Simulation summary

r²SCAN+U predicts that NaMnZr₂F₁₁ (sodium manganese zirconium fluoride) [C2/m] has a magnetic moment per atom of 0.0 μ_B/atom.

r2SCAN predicts that intermetallic EuAu₃In₃ [Pmmn] has a magnetic moment per atom of 0.0 μ_B/atom.

r²SCAN+U gives YFePoO6 [P-31c] a magnetic moment per atom of 0.0 μ_B/atom.

r2SCAN gives intermetallic Ti₃Pd₂Al₃ [Immm] a magnetic moment per atom of 0.3 μ_B/atom.

r2SCAN predicts that TaCr3Al2C2 [P3m1] has a magnetic moment per atom of 0.0 μ_B/atom.

r²SCAN+rVV10 gives K₄ScPa₃Te₈ (potassium scandium protactinium telluride) [R-3m] a magnetic moment per atom of 0.0 μ_B/atom.

r²SCAN+U predicts that K3Ba2NpO6 [C2/m] has a magnetic moment per atom of 0.2 μ_B/atom.

r2SCAN predicts that intermetallic CoPdPtAu [P4mm] has a magnetic moment per atom of 0.0 μ_B/atom.

r²SCAN+U gives KNi2O4 [P-1] a magnetic moment per atom of 0.0 μ_B/atom.

r2SCAN gives intermetallic TaCoNiGa [F-43m] a magnetic moment per atom of 0.0 μ_B/atom.

r²SCAN+rVV10 gives BiCrSe₂ (bismuth chromium selenide) [R-3m] a magnetic moment per atom of 0.0 μ_B/atom.

r²SCAN+U predicts that MnAm(SeO₃)₂Cl [P-1] has a magnetic moment per atom of 1.0 μ_B/atom.

r2SCAN gives TiRuC (titanium ruthenium carbide) [P-62m] a magnetic moment per atom of 0.0 μ_B/atom.

r2SCAN gives BaSrRhO₃ (barium strontium rhodium oxide) [C2/m] a magnetic moment per atom of 0.2 μ_B/atom.

r2SCAN gives Ni₁₄GaSi (nickel gallium silicide) [P4/mmm] a magnetic moment per atom of 0.5 μ_B/atom.

r²SCAN+U gives RbCrAs₂O₇ [P-1] a magnetic moment per atom of 0.0 μ_B/atom.